Formula & Symmetry & Method & Result \\
\hline
TaPd$_4$Pt$_4$ & I4/mmm & DFT-r2SCAN & E$_f$ -0.40 eV atom⁻¹ \\
LaHfSn & P4/nmm & DFT-r2SCAN & Hf magnetic moment 0.44 Bohr magnetons \\